* Sn2S3Se [Pmc21, no. 26], two-dimensional crystal, 1 layer: PBE+D3(BJ) (remark: doubtful) electron affinity χ 5.14 eV